r2SCAN predicts that cubic Pb2MgTeO6 has an incompressibility of 136 GPa.
r2SCAN predicts that Ag6InBi (P-6m2) has a lightness (L*) of 86, an a* value of 4, a yellowness (b*) of 2 and a chroma C* of 4.
r2SCAN+rVV10 predicts that Ba3SiS5 (I4/mcm) has a shear modulus G of 27.3 GPa, a Young's modulus E of 68.3 GPa, a Poisson ratio (ν) of 0.25, a volumetric mass density of 4.17 g cm⁻³, an incompressibility K of 45.6 GPa and a universal anisotropy index A^U of 0.56. As measured, Ba3SiS5 (Pnma) has a density of 4.04 g/cm³ (X-ray diffraction).
r2SCAN gives ScZr5Al3 (P63/mcm) an incompressibility of 101 GPa.
r2SCAN gives SrB2O4 (Cccm) an enthalpy of formation of -2.83 eV/atom.
r2SCAN predicts that Ba2PdAu2 (C2/m) has an average Bader volume of Ba of 28.3 Å³, an average Bader volume of Pd of 27.0 Å³ and an average Bader volume of Au of 33.2 Å³.
r2SCAN predicts that Nb4SnGeB2 (P-6m2) has a V_zz(B) of -0.09 ×10²¹ V/m², an asymmetry parameter η of the B EFG tensor of 0.00, a magnitude of C_Q(B) of 0.093 MHz and a B NQR frequency ν_NQR (highest line) of 0.046 MHz.
r2SCAN gives Co2RhS4 (Imma) an antiferromagnetic-to-paramagnetic transition temperature of 242 K, a mean-field critical temperature of 326 K, a Curie–Weiss temperature of -273 K, a magnon band width of 66 meV, a maximum spin wave speed c_max of 32 km s⁻¹ and a lowest spin-wave speed c_min of 26 km s⁻¹.
r2SCAN predicts that TiPd2Pt (Cmcm) has an unscreened free-electron (Drude) plasma energy of 2.70 eV, a smallest eigenvalue of the unscreened plasma frequency tensor of 2.39 eV, an energy of the lowest-lying plasmon of 9.80 eV, a fraction of incident sunlight absorbed by an opaque specimen of 38 %, a VLT (10 nm film) of 11 % and a hyperbolic spectral bandwidth Δ(ħω) of 0.00 eV.
r2SCAN+rVV10 gives TaNbS4 (Pm) an elastic stiffness constant C46 of 2.8 GPa.
r2SCAN predicts that MgCuAu2 (P4/mmm) has an elastic stiffness constant C11 of 160 GPa, an elastic stiffness constant C12 of 92.5 GPa, an elastic stiffness constant C13 of 114 GPa, an elastic stiffness constant C33 of 132 GPa, an elastic stiffness constant C44 of 57.5 GPa and an elastic stiffness constant C66 of 26.2 GPa.
r2SCAN+rVV10 gives TlInZrBr6 (P-31c) a mean atomic volume of 35.9 Å³ per atom.
HSE06 predicts that Mg5Rh6Ge (Immm) has a calculated E_g of 0.00 eV.
r2SCAN predicts that V2PtGe (P4/mmm) has a 3d-projected local density of states at the Fermi level per eV per vanadium atom of 0.67, a 5d-projected local density of states at the Fermi level per eV per platinum atom of 0.31, a 4s-projected local density of states at the Fermi level per eV per germanium atom of 0.005 and a 4p-projected local density of states at the Fermi level per eV per germanium atom of 0.13.
r2SCAN gives Sr3Ta2O2N4 (I4/mmm) an average Bader volume of Sr of 16.8 Å³, an average Bader volume of Ta of 11.4 Å³, an average Bader volume of O of 17.1 Å³ and an average Bader volume of N of 15.0 Å³.
r2SCAN+U predicts that AcNiRuO6 (P312) has a 3d orbital population per Ni atom (occupied states) of 7.9, an occupied Ni 3d band center relative to the valence band maximum of -4.20 eV, a 6d orbital population per Ac atom (occupied states) of 0.9, an occupied Ac 6d band center relative to the valence band maximum of -3.57 eV, a 5f orbital population per Ac atom (occupied states) of 0.4 and an occupied Ac 5f band center relative to the valence band maximum of -2.90 eV.
r2SCAN + spin-orbit coupling predicts that Ge(BF4)2 (C2) has a spin splitting ΔE_VB of 5 meV and a spin-splitting energy ΔE (CB) of 0.00 meV.
r2SCAN gives LaMnFeP2 (I-4m2) a shear modulus G of 47.6 GPa, a Young's modulus E of 119 GPa, a Poisson ratio (ν) of 0.25, a volumetric mass density of 5.93 g cm⁻³, an incompressibility K of 77.6 GPa and a universal anisotropy index A^U of 0.81.
HSE06 predicts that Li6Bi2O7 (P21/c) has a calculated E_g of 0.00 eV.
r2SCAN gives LaPd2Au4 (I4/mmm) a 5d orbital population per Au atom (occupied states) of 9.7 and an Au 5d-band center vs. E_F (occupied states) of -4.73 eV.
r2SCAN shifted to the HSE06 gap predicts that Cu2FeSiS4 (Pmn21) has a calculated absorption threshold measured from the band-gap energy of 0.10 eV, a direct absorption onset at α = 10 μm⁻¹ of 2.85 eV, a direct-transition absorption coefficient α(589 nm) of 0.00 per μm and an ideal PCE at 0.5 μm absorber thickness (direct transitions only) of 9.7 %.
r2SCAN predicts that Zr4Co4Si7 (I4/mmm) has a mean imaginary dielectric constant ε₂ due to interband transitions at wavelengths of 800 to 2500 nm of 37.
r2SCAN+U predicts that Rb4NaCe3O8 (R-3m) has a degree of spin polarization of the current of 100 %.
r2SCAN gives Sc3FeRh4 (P4/mmm) a maximum sphere-projected spin moment of 3.53 Bohr magnetons.